Relaxed structures from a DFT study of randomly placed F atoms on Ru sites in RuAl (Pm-3m); 6.1 per 100 lattice sites, or 12% of the Ru sites

They can include metastable forms, forms that only their symmetry keeps from distorting, and reference structures, such as a clean host or a free molecule. Many lattices were held, and may come from another functional. Learned potentials proposed many of the starting structures, and made any amorphous part.

A periodic cell (106 Al, 13 F and 93 Ru atoms), relaxed in PBEsol with the lattice free:
212
Lattice="0.0179 -11.9284 5.9858 2.9919 -5.9713 -11.9766 14.9312 2.9625 2.9985" pbc="T T T"
Al 4.442 -7.491 -10.479
Ru 2.981 -8.986 -8.972
Ru 5.97 -8.929 -8.956
Ru 2.986 -5.99 -8.967
Ru 5.983 -5.993 -9.018
Ru 8.967 -6.01 -8.961
Ru 11.994 -5.994 -8.959
Al 4.48 -13.462 -7.457
Al 4.467 -10.435 -7.499
Al 7.506 -10.398 -7.515
Al 10.489 -10.435 -7.474
Al 4.438 -7.479 -7.53
Al 7.534 -7.512 -7.51
Al 10.455 -7.48 -7.482
Al 4.438 -4.456 -7.531
Al 7.452 -4.515 -7.495
Al 10.479 -4.547 -7.482
Al 16.404 -4.443 -7.484
Al 13.446 -7.506 -7.448
Al 13.403 -4.539 -7.414
Ru 8.94 -11.984 -6.083
Ru 8.959 -3.031 -6.051
Ru 3.031 -11.969 -6.01
Ru 6.028 -11.786 -5.953
Ru 5.972 -9.089 -5.968
Ru 8.963 -8.969 -5.962
Ru 11.958 -8.956 -5.981
Ru 3.01 -8.923 -5.959
F 5.557 -6.808 -6.013
Ru 8.945 -5.962 -5.966
Ru 11.952 -6.021 -5.962
Ru 14.96 -5.981 -6.012
Ru 2.871 -5.942 -5.985
F 5.654 -4.372 -6.049
Ru 2.903 -2.951 -5.984
Ru 11.978 -3.04 -5.963
Ru 2.97 -14.947 -5.948
F 6.233 -14.056 -5.888
Ru 11.945 -11.917 -5.948
Ru 14.944 -8.987 -5.948
Ru 14.922 -3.013 -5.934
Al 7.484 -16.472 -4.482
Al 4.503 -16.422 -4.469
Al 10.509 -13.46 -4.52
Al 13.407 -13.477 -4.544
Al 7.491 -13.447 -4.468
Al 10.46 -10.419 -4.509
Al 13.434 -10.403 -4.464
Al 4.517 -7.457 -4.465
Al 10.467 -7.479 -4.476
Al 13.451 -7.474 -4.462
Al 16.42 -7.487 -4.454
Al 13.463 -4.552 -4.482
Al 10.471 -4.51 -4.49
Al 16.424 -4.527 -4.497
Al 1.478 -4.44 -4.454
Al 4.492 -4.404 -4.502
Al 10.464 -1.583 -4.534
Al 13.446 -1.499 -4.498
Al 16.421 -1.484 -4.516
Al 4.432 -13.383 -4.438
Al 4.46 -10.467 -4.448
Al 7.534 -10.436 -4.438
Al 16.415 -10.41 -4.435
Al 7.528 -7.485 -4.441
Al 7.612 -4.383 -4.374
F 9.78 -12.056 -3.35
Ru 3 -8.932 -3.052
Ru 3.038 -5.968 -3.07
Ru 8.966 -14.985 -3.014
Ru 3.029 -14.9 -2.99
Ru 6.004 -14.943 -2.994
Ru 11.893 -14.933 -2.981
Ru 17.934 -14.914 -2.985
F 14.236 -14.401 -2.952
Ru 6.014 -11.988 -3.036
Ru 12.06 -11.968 -2.983
Ru 14.939 -11.896 -2.997
Ru 6.003 -8.951 -3.004
Ru 8.995 -8.957 -2.952
Ru 11.926 -8.989 -2.968
Ru 14.93 -8.954 -2.96
Ru 8.994 -5.98 -2.976
Ru 11.946 -5.966 -2.978
Ru 14.947 -5.997 -2.976
Ru 6.041 -5.883 -2.997
Ru 2.996 -2.988 -2.987
Ru 5.973 -2.97 -2.968
Ru 12.048 -3.022 -2.991
Ru 14.947 -3.01 -2.977
F 9.385 -1.786 -2.989
Ru 2.943 -11.891 -2.946
Al 4.541 -10.524 -1.574
Al 1.487 -7.4 -1.612
Al 4.583 -7.378 -1.605
Al 7.428 -13.474 -1.488
Al 10.505 -13.486 -1.457
Al 4.509 -13.432 -1.508
Al 1.48 -10.452 -1.457
Al 7.521 -10.507 -1.546
Al 13.424 -10.458 -1.464
Al 16.448 -10.448 -1.48
Al 10.457 -7.486 -1.456
Al 13.422 -7.454 -1.501
Al 16.447 -7.469 -1.512
Al 7.501 -7.441 -1.504
Al 1.591 -4.523 -1.491
Al 4.465 -4.492 -1.476
Al 10.447 -4.486 -1.513
Al 13.493 -4.512 -1.467
Al 16.382 -4.512 -1.469
Al 7.509 -4.45 -1.497
Al 1.521 -1.48 -1.507
Al 4.441 -1.46 -1.489
Al 13.453 -1.511 -1.457
Al 13.439 -13.419 -1.409
Al 16.449 -13.447 -1.423
Al 10.473 -10.417 -1.427
Al 7.441 -1.524 -1.434
Al 10.486 -1.537 -1.444
F 3.648 -9.031 -0.743
Ru 14.936 -8.951 -0.063
Ru 3.001 -11.98 -0.005
Ru 8.948 -12.027 -0.043
Ru 11.907 -11.964 0.02
Ru 5.961 -11.884 -0.014
Ru 14.944 -11.941 -0.004
Ru 6.03 -8.95 -0.038
Ru 11.968 -8.949 0.04
Ru 5.995 -5.983 0.038
Ru 11.94 -5.967 -0.024
Ru 8.988 -5.935 -0.02
Ru 2.972 -2.993 0.005
Ru 5.965 -3.028 0
Ru 8.962 -2.998 0.032
Ru 11.923 -3.027 -0.041
Ru 14.943 -2.95 0.042
Ru 8.943 -0.072 0.029
Ru 2.962 -0.011 0.014
Ru 5.954 0.002 0.001
Ru 11.944 -0.017 0.034
Ru 14.946 0.005 0.014
Ru 8.904 -9.001 0.069
Ru 14.942 -6.022 0.051
F 3.041 -7.022 0.309
Al 7.387 -13.525 1.366
Al 10.458 -10.475 1.401
Al 13.448 -10.481 1.444
Al 1.456 -10.413 1.444
Al 7.519 -7.401 1.441
Al 10.464 -7.412 1.446
Al 13.39 -4.472 1.44
Al 13.391 -1.534 1.432
Al 10.416 1.46 1.448
Al 1.493 -13.373 1.536
Al 4.462 -13.407 1.514
Al 7.499 -10.558 1.501
Al 16.418 -10.466 1.471
Al 1.603 -7.482 1.467
Al 4.494 -7.474 1.503
Al 13.408 -7.434 1.47
Al 1.61 -4.498 1.502
Al 4.454 -4.451 1.513
Al 7.5 -4.471 1.501
Al 10.475 -4.507 1.522
Al 4.51 -1.515 1.5
Al 7.442 -1.509 1.518
Al 10.463 -1.54 1.492
Al 7.479 1.407 1.525
Al 13.382 1.516 1.531
Al 4.549 -10.431 1.552
F 14.051 -8.901 2.653
F 6.726 -8.39 2.944
Ru 0.034 -5.846 2.918
Ru 6.034 -12.012 2.977
Ru 12.078 -11.926 3.003
Ru 14.93 -11.944 3.007
Ru 2.973 -11.823 2.978
F 9.748 -11.358 2.98
Ru 11.803 -8.982 2.983
Ru 3.02 -8.945 2.991
Ru 9.067 -8.889 3.006
Ru 8.967 -5.997 3.006
Ru 12.002 -6.007 3.029
Ru 5.965 -5.889 2.962
Ru 14.958 -5.876 2.965
Ru 14.93 -3.113 3.025
Ru 6.004 -3.004 2.982
Ru 8.981 -3.002 3.015
Ru 11.951 -2.991 2.99
F 14.389 -0.844 3.002
Ru 11.868 0.002 3.002
Ru 3.013 -6.023 3.12
Al 4.54 -10.453 4.486
Al 7.473 -10.534 4.485
Al 1.528 -10.389 4.525
Al 4.506 -7.55 4.498
Al 7.511 -7.426 4.534
Al 10.458 -7.422 4.538
Al 13.484 -7.433 4.541
Al 10.46 -4.477 4.49
Al 13.361 -4.47 4.519
Al 13.361 -1.529 4.536
Al 10.483 -10.478 4.596
Al 13.454 -10.472 4.57
Ru 8.94 -9.007 5.942
Ru 11.976 -8.931 5.945
Ru 6.039 -8.973 6.05
Ru 14.926 -8.951 6.049
F 14.515 -5.197 6.018
Ru 11.877 -5.987 6.059
Al 13.429 -7.488 7.511

A periodic cell (106 Al, 13 F and 93 Ru atoms), relaxed in PBEsol with the lattice free:
212
Lattice="-2.9776 5.9821 -11.9572 2.9959 -11.975 -5.9887 -14.915 -2.9829 0.0107" pbc="T T T"
Al -13.464 -7.494 -16.462
Al -7.433 -7.487 -16.493
Al -4.402 -7.528 -16.52
Al -7.46 -4.554 -16.498
Al -4.363 -4.522 -16.503
Al -1.479 -4.475 -16.484
Al -10.372 -7.487 -16.437
F -5.909 -3.845 -15.618
Ru -5.92 -6.142 -14.953
Ru -14.916 -5.953 -14.964
Ru -8.908 -5.943 -14.951
F -12.641 -3.58 -14.974
Ru -8.925 -3.052 -14.983
Ru -14.971 -2.989 -14.961
Ru -2.927 -2.989 -14.969
Ru -11.935 -8.94 -14.907
F -0.728 -6.533 -14.92
Ru -11.917 -6.118 -14.933
Ru -3.054 -5.982 -14.944
F -8.34 -8.977 -14.211
F -8.414 0.092 -14.156
Al -10.491 -1.562 -13.563
Al -13.369 -10.48 -13.47
Al -13.492 -7.482 -13.486
Al -7.323 -1.621 -13.543
Al -4.443 -1.521 -13.458
Al -13.489 -1.407 -13.521
Al -10.512 -10.442 -13.396
Al -1.505 -7.565 -13.417
Al -10.477 -7.49 -13.383
Al -4.418 -7.511 -13.386
Al -7.397 -7.441 -13.41
Al -13.463 -4.537 -13.435
Al -10.387 -4.544 -13.437
Al -7.431 -4.539 -13.392
Al -4.404 -4.509 -13.399
Al -1.499 -4.437 -13.437
Al -16.425 -1.498 -13.41
Al -1.482 -1.491 -13.414
Al -4.416 1.53 -13.417
Al -7.397 1.573 -13.449
Ru -8.956 -2.935 -12.053
Ru 0.074 -8.932 -12.007
Ru -8.943 -6.055 -11.973
Ru -5.908 -5.971 -11.963
Ru -2.876 -6.004 -11.979
Ru -11.94 -5.876 -11.963
Ru -2.971 -2.972 -11.96
Ru -14.838 -2.937 -12.007
Ru -14.928 0.035 -11.952
Ru -5.97 -0.024 -12.014
Ru -8.947 2.946 -11.987
Ru -5.922 2.98 -11.973
Ru -5.951 -9.001 -11.944
Ru -2.955 -9.032 -11.92
Ru -14.892 -6.018 -11.946
Ru -0.02 -5.988 -11.938
Ru -11.923 -3.069 -11.927
Ru -5.914 -3.028 -11.934
Ru -8.904 -0.012 -11.933
Ru -2.968 -0.005 -11.95
Ru -14.89 3.003 -11.92
Ru -11.93 2.974 -11.907
Ru -2.932 3.026 -11.936
Ru -8.947 -8.997 -11.831
F -11.917 -0.78 -11.351
F -12.51 -8.948 -11.25
Al -10.41 -10.554 -10.461
Al -7.433 -10.547 -10.544
Al -4.441 -10.506 -10.515
Al -4.445 -7.461 -10.496
Al -1.442 -7.525 -10.464
Al -7.386 -7.439 -10.465
Al -10.364 -4.497 -10.459
Al -7.474 -4.518 -10.512
Al -4.382 -4.532 -10.471
Al -16.368 -1.506 -10.462
Al -7.44 -1.509 -10.479
Al -4.441 -1.466 -10.472
Al -1.461 -1.484 -10.49
Al -16.372 1.532 -10.451
Al -10.416 1.529 -10.472
Al -7.416 1.501 -10.481
Al -4.483 1.482 -10.493
Al -4.484 4.456 -10.521
Al -13.427 -10.552 -10.408
Al -13.427 -7.384 -10.41
Al -10.435 -7.41 -10.427
Al -13.476 -4.486 -10.425
Al -1.495 -4.458 -10.441
Al -10.338 -1.559 -10.442
Al -13.5 -1.516 -10.407
Al -13.406 1.569 -10.389
F -5.978 -11.152 -9.439
Ru -5.931 -3.018 -9.077
Ru -11.893 -11.96 -8.989
F -3.764 -11.385 -8.963
Ru -8.938 -8.9 -9.013
Ru -5.918 -8.895 -8.956
Ru -2.957 -8.926 -8.968
Ru -11.916 -5.967 -8.974
Ru -8.921 -6 -8.986
Ru -5.931 -5.953 -8.961
Ru -2.935 -6.031 -8.973
Ru 0.047 -5.977 -9.009
Ru -11.91 -2.987 -9
Ru -8.889 -3.031 -8.968
Ru -2.965 -2.974 -8.974
Ru -14.878 0.049 -8.973
Ru -8.985 0.032 -9.046
Ru -5.947 -0.014 -8.974
Ru -2.962 0.027 -8.994
Ru -2.971 2.923 -8.989
Ru -8.845 3.015 -8.972
Ru -5.947 3.005 -8.976
F -8.188 -11.317 -8.921
Ru -11.901 -8.983 -8.909
Ru -0.017 -9.02 -8.943
Ru -14.928 -2.998 -8.944
Ru -0.015 -2.974 -8.947
Ru -11.925 -0.015 -8.925
Al -7.45 -1.476 -7.584
Al -10.388 -13.447 -7.472
Al -13.397 -10.464 -7.482
Al 1.52 -10.485 -7.511
Al -13.421 -7.472 -7.482
Al -7.441 -7.454 -7.484
Al -10.412 -7.438 -7.465
Al -4.464 -7.446 -7.497
Al -1.435 -7.449 -7.513
Al -7.453 -4.553 -7.503
Al -10.401 -4.513 -7.49
Al -4.409 -4.497 -7.538
Al -1.478 -4.495 -7.502
Al -13.419 -4.45 -7.482
Al -13.433 -1.522 -7.483
Al -10.401 -1.538 -7.511
Al -4.421 -1.484 -7.528
Al -1.5 -1.469 -7.476
Al -10.353 1.465 -7.455
Al -7.446 1.497 -7.487
Al -4.45 1.509 -7.477
Al -1.478 1.497 -7.489
Al -10.461 -10.47 -7.444
Al -7.408 -10.464 -7.398
Al -1.474 -10.451 -7.425
Al -4.359 -10.387 -7.335
F -6.697 -3.033 -6.457
Ru -8.927 -8.991 -6.058
Ru -11.93 -5.96 -6.052
Ru -11.905 0.02 -6.077
Ru -11.918 -11.991 -6.007
Ru -5.93 -11.988 -6.037
Ru -2.936 -12.01 -5.995
Ru 0.051 -11.975 -6.003
Ru 0.043 -8.963 -5.999
Ru -11.89 -8.928 -5.958
Ru -5.922 -6.04 -5.956
Ru -0.008 -5.998 -6.028
Ru -2.998 -5.867 -5.952
Ru -14.913 -2.963 -5.982
Ru -11.906 -3.009 -5.997
Ru -8.973 -3.009 -6.017
Ru -2.958 -2.988 -6.011
Ru 0.033 -2.965 -5.995
Ru -14.901 -0.056 -5.954
Ru -8.878 -0.089 -6.043
Ru -5.953 0.003 -6.011
Ru -3.001 -0.02 -5.984
Ru -8.931 -11.965 -5.929
Ru -5.973 -8.95 -5.942
Ru -8.879 -5.975 -5.91
F -2.981 -8.168 -5.274
Al -10.461 -10.513 -4.558
Al -10.44 -1.564 -4.558
Al -7.425 -10.522 -4.531
Al -13.459 -7.513 -4.54
Al -10.402 -7.469 -4.531
Al 1.503 -7.461 -4.545
Al -1.387 -7.437 -4.483
Al -1.427 -4.457 -4.521
Al -13.432 -4.393 -4.526
Al -10.409 -4.435 -4.512
Al -4.512 -4.41 -4.525
Al -7.396 -1.566 -4.518
Al -13.362 -1.483 -4.484
Al -4.478 -1.486 -4.493
Al -1.489 -1.466 -4.497
Al -4.393 1.513 -4.522
Al -1.507 1.477 -4.472
Al -7.476 -7.51 -4.414
Al -4.515 -7.433 -4.387
Al -7.399 -4.544 -4.393
F -12.56 -5.949 -3.654
Ru -8.984 -5.985 -2.952
Ru 0.037 -5.952 -2.988
Ru -2.861 -5.937 -3.003
Ru -14.853 -2.982 -2.995
Ru -8.926 -2.974 -2.996
Ru -2.985 -3.004 -3.029
Ru -0.022 -2.967 -3.001
Ru -11.897 -2.94 -2.985
Ru -5.967 -2.944 -2.994
Ru -2.985 0.002 -2.984
Al -10.471 -4.474 -1.491
Al -7.518 -4.493 -1.455
Al -13.411 -4.42 -1.462
Al -7.466 -1.534 -1.473
Al -4.43 -1.512 -1.499
Al -1.483 -1.505 -1.516
Al -10.431 -1.536 -1.45
Ru -14.915 -2.974 -0.016
